DFT results

## hydrogen on an interstitial interface site of a NiGe(101) film on Ge(111), 1.79·10¹⁴ at./cm²
DFT-r2SCAN results
remark: the Fermi level reaches a band edge; an idealized interface; this method failed its lab check
shift of the electron barrier (doped less clean): 0.11 eV

## cubic InP(110)/cubic Ge(110) junction
r2SCAN+rVV10 with HSE06 band edges results
valence offset (film less substrate): -0.92 eV
conduction offset (film less substrate): -0.20 eV
experiment: the interface of Ge with InP: valence band offset 0.64 eV (Ge's edge is the higher, Ge overlayer on f substrate, photoemission), conduction band offset 0.04 eV (Ge's edge is the higher, (110) face, amorphous Ge on InP(110), photoemission)

## F-43m BAs(110) on I4mm Pb2ZrTiO6(100) [perovskite (110)]
r2SCAN+rVV10 with HSE06 band edges results
valence offset (film less substrate): 1.97 eV

## SiGe(001)/Zr$_5$Te$_4$ interface
DFT-r2SCAN results
interface energy: 0.72 J/m²

## Pu2C3-type Y$_2$C$_3$(110) contact to cubic Mg$_3$P$_2$(110)
r2SCAN+rVV10 with HSE06 band edges results
remark: this method failed a lab check: a barrier's change between two metals on one substrate
electron barrier: -0.04 eV
hole barrier: 2.27 eV

## SiO$_2$(101) (P4$_1$2$_1$2) on a cubic Ar(111) substrate
r2SCAN+rVV10 results
work of separation: 0.21 J/m²
shortest distance across: 2.29 Å
interface dipole: 0.83 eV

## fcc Cu(100) on a cubic FeS$_2$(100) substrate
r2SCAN+rVV10 results
shortest distance across: 2.17 Å
interface dipole: -0.07 eV

## Cmce Ga(001) on Fm-3m Co2MnSi(111)
r2SCAN+rVV10 results
work of separation: 4.12 J/m²
shortest distance across: 2.30 Å
contact potential: 0.38 eV

## Al substituting for Ga at the Au(001)/GaAs(001) interface, 1.56·10¹⁴ at./cm²
DFT-HSE06 results
remark: an idealized interface; the same calculation in r2SCAN failed its lab check on Si and Ge
segregation energy (from the interior of GaAs): -0.12 eV

## a-LuTaO$_4$/GaN stack
r2SCAN with hybrid band edges results
remark: a learned potential made the glass
hole barrier: 1.137 eV

## tetragonal Pt$_2$Si(100) on a trigonal Sm$_2$O$_2$S(01-11) substrate
r2SCAN+rVV10 results
shortest distance across: 1.75 Å
interface dipole: 1.94 eV

## F-terminated diamond(001)/ScNi$_2$ interface
r2SCAN with HSE06 band edges results
remark: this method failed its lab check
electron barrier: 0.34 eV
hole barrier: 4.96 eV